crystal  space group  case  method  result
FePt3Ni8  P2/m  +1.5% biaxial strain in the (100) plane  PBEsol  electronic density of states near the Fermi level (within about 0.4 eV) 1.339 states/eV per atom; spin polarization near E<sub>F</sub> -46.45 %; largest local spin magnetic moment μ<sub>spin</sub> 2.899 μ_B; E<sub>strained</sub> − E<sub>unstrained</sub> 5.533 meV/atom; average in-plane stress (σ<sub>xx</sub> + σ<sub>yy</sub>)/2 (tensile > 0) 5.061 GPa
MnCoPtAl  F-43m  +1% biaxial strain in the (110) plane, other dimensions held  PBEsol+DMFT  largest long-lived d-shell local moment in the paramagnetic state 3.664 μ_B; instantaneous d-shell moment (maximum over sites) 3.801 μ_B